Computed values

- hydroxylated β-Ga2O3(010), with 5.8 terminal OH and 5.8 bridging OH per nm², N atom (in C6H18N3Ti; bonded to 2 C and Ti; one of 2 alike) of the adsorbed product of the step O-H* + Ti(NMe2)4 → O-Ti(NMe2)3* + HNMe2, coverage 0.73 per nm²: r²SCAN ΔSCF on r²SCAN+rVV10 geometries (remark: its lab check passed, but had no case like this; the product may have lower forms) binding energy E<sub>b</sub> of the nitrogen 1s level with respect to the vacuum level of the surface without adsorbates (calibrated to one measured line) 402.67 eV
- hydroxylated monoclinic HfO2(-111), with 2.3 terminal OH and 2.3 bridging OH per nm², N atom (in C6H17HfN3; bonded to 2 C and Hf, and to Hf of the surface; N-C 1.38 to 1.47 Å, N-Hf 2.25 Å, N-surface Hf 2.39 Å) of the adsorbed product of the step O-Hf(NMe2)3* + O → O-Hf(NMe2)2(NMeCH2)* + OH (earlier: Hf(NMe2)4 binds at O-H and loses NMe2 as HNMe2), coverage 0.76 per nm²: r²SCAN ΔSCF on r²SCAN+rVV10 geometries (remark: its lab check passed, but had no case like this; the product may have lower forms) binding energy E<sub>b</sub> of the nitrogen 1s level with respect to the vacuum level of the surface without adsorbates (calibrated to one measured line) 403.59 eV
- clean Cu(111), N atom (bonded to 2 H and Si, and to Cu of the surface) of intact adsorbed SiMe3(NH2), adsorbed at a surface density of 1.14 × 10¹⁴ per cm²: PBEsol ΔSCF on r²SCAN+rVV10 geometries (remark: its lab check passed, but had no case like this) N 1s core-level binding energy relative to E<sub>F</sub> (calibrated against one experimental peak) 398.88 eV
- low-cristobalite SiO<sub>2</sub> (101) facet terminated by single silanols at 4.9/nm², N atom (in a molecule with no bond to the surface; bonded to N and 2 C; accepting an H bond from O) of intact adsorbed Me2NNH2, adsorbed at a surface density of 0.61 × 10¹⁴ per cm²: PBEsol ΔSCF on r²SCAN+rVV10 geometries (remark: its lab check passed, but had no case like this) binding energy E<sub>b</sub> of the nitrogen 1s level with respect to the vacuum level of the surface without adsorbates (calibrated to one measured line) 406.70 eV
- clean β-Si<sub>3</sub>N<sub>4</sub>(0001) slab, N atom (in C6H18N3Si; bonded to 2 C and Si, and to Si of the surface; N-C 1.49 Å, N-Si 2.09 Å, N-surface Si 1.80 Å) of reacted SiH(NMe2)3 (split into C6H18N3Si (on N and Si) and H (on N)), adsorbed at a surface density of 0.67 × 10¹⁴ per cm²: HSE06 ΔSCF on r²SCAN+rVV10 geometries (remark: its lab check passed, but had no case like this; the surface is metastable, as it has a lower form; other products may be lower) binding energy E<sub>b</sub> of the nitrogen 1s level with respect to the vacuum level of the surface without adsorbates (calibrated to one measured line) 405.01 eV, N 1s binding energy shift relative to the substrate peak 2.35 eV
- TiN(111) with NH adsorbed at 100% of the lattice positions that the next N atoms would occupy, surface N atom (bonded to H and 3 Ti, and to Mg of the adsorbate; 0.1 Å above the adsorbate-free surface's top heavy atom; one of 2 alike) beside the adsorbed product of the step N-H* + MgCp2 → N-Mg(C5H5)* + CpH, adsorbed at a surface density of 1.08 × 10¹⁴ per cm²: PBEsol ΔSCF on r²SCAN+rVV10 geometries (remark: its lab check passed, but had no case like this; an idealized termination; the product may have lower forms) N 1s core-level binding energy relative to E<sub>F</sub> (calibrated against one experimental peak) 396.99 eV, N 1s binding energy shift relative to the substrate peak -0.44 eV
- H-terminated Si(100)-(2×1) (one H per dimer atom), N atom (in a molecule with no bond to the surface; bonded to 2 C and Ta; N-C 1.45 Å, N-Ta 1.98 Å) of intact adsorbed Ta(NMe2)5, adsorbed at a surface density of 0.85 × 10¹⁴ per cm²: PBEsol ΔSCF on r²SCAN+rVV10 geometries (remark: its lab check passed, but had no case like this) binding energy E<sub>b</sub> of the nitrogen 1s level with respect to the vacuum level of the surface without adsorbates (calibrated to one measured line) 402.78 eV
- hydroxylated α-Al<sub>2</sub>O<sub>3</sub>(0001) termination with 15.3 μ-OH/nm², N atom (bonded to 3 C and Al) of intact adsorbed AlH3(NEtMe2), adsorbed at a surface density of 0.73 × 10¹⁴ per cm²: PBEsol ΔSCF on r²SCAN+rVV10 geometries (remark: its lab check passed, but had no case like this) binding energy E<sub>b</sub> of the nitrogen 1s level with respect to the vacuum level of the surface without adsorbates (calibrated to one measured line) 404.86 eV